K3ScNb2O8 (space group P-3m1), on the lattice of K3LuNb2O8; HSE06+BSE; lowest direct exciton binding energy: 1.413 eV; energy of the lowest optically active exciton: 4.409 eV; refractive index at 589 nm including excitonic effects: 1.917
K<sub>3</sub>Cd<sub>2</sub>Cl<sub>7</sub> (space group I4/mmm, #139); hybrid DFT (HSE06); calculated band-gap energy: 3.92 eV
Mg<sub>2</sub>Cd<sub>4</sub>SeTe<sub>5</sub> (space group P3m1, #156); GAM; C<sub>13</sub>: 18.84 GPa; C<sub>33</sub>: 55.35 GPa; C<sub>44</sub>: 11.67 GPa; Poisson's ratio ν<sub>H</sub> in the Hill approximation: 0.312; aggregate compressional wave velocity V<sub>P</sub>: 3.236 km s⁻¹; transverse acoustic velocity v<sub>T</sub> in polycrystalline form: 1.691 km s⁻¹
GaBNP (space group P3m1); BLYP; calculated band-gap energy: 0.42 eV
Cd<sub>3</sub>HgS<sub>3</sub>Se (space group Pm, #6); r2SCAN+D4; ΔH<sub>f</sub>: -0.69 eV per atom
AsSCl (space group P2<sub>1</sub>/m, #11); rVV10 (remark: without LO-TO splitting); ω<sub>max</sub>(Γ): 319 cm^-1
ZnMoO<sub>4</sub> (zinc molybdate) (space group P2/c, #13), -1.5% biaxial strain in the (100) plane; DFT (r2SCAN); min. optical phonon freq. at Γ (imag. as negative): 97.75 cm^-1
Ga2Al4N5P (space group P3m1); optB88-vdW (remark: doubtful: it includes the strain energy of another functional's geometry); ΔH<sub>f</sub>: -1.03 eV per atom
GeSe<sub>2</sub> (germanium diselenide) (space group P6<sub>3</sub>mc, #186), -4.5% biaxial strain in the (0001) plane; DFT (LDA); volume: 20.6 Å^3/atom
stannite Ag<sub>2</sub>CdGeSe<sub>4</sub> (space group I-42m, #121); PET-MAD-S 1.6 (machine-learned potential); ΔH<sub>f</sub>: -0.37 eV per atom
Cu<sub>2</sub>HgCl<sub>3</sub>I (space group P1, #1); DFT (LDA) (remark: doubtful: it includes the strain energy of another functional's geometry); ΔH<sub>f</sub>: -0.58 eV per atom
FeRhSi<sub>2</sub> (space group P4/mmm, #123); hybrid DFT (HSE06); C<sub>13</sub>: 158.2 GPa; C<sub>33</sub>: 301.4 GPa; C<sub>44</sub>: 30.46 GPa; highest spin moment of any atom: 1.829 Bohr magnetons; Poisson's ratio ν<sub>H</sub> in the Hill approximation: 0.407; aggregate compressional wave velocity V<sub>P</sub>: 5.865 km s⁻¹
Mg5In (space group R32); MS0; DOS within ~0.2 eV of E<sub>F</sub>: 0.406 states/eV per atom
BaSrZn<sub>2</sub>Si<sub>2</sub> (space group P-3m1, #164); SG4; min. optical phonon freq. at Γ (imag. as negative): 78.83 cm^-1
InAlBP<sub>3</sub> (space group Cm, #8), on the lattice of InAlBAs3; hybrid DFT (HSE06); calculated band-gap energy: 1.41 eV
Be<sub>2</sub>SnSiP<sub>4</sub> (space group I-4, #82); DFT-PBEsol (remark: doubtful); one-third of the trace of the high-frequency dielectric tensor: 10.66; static refractive index n(0) averaged over directions: 3.265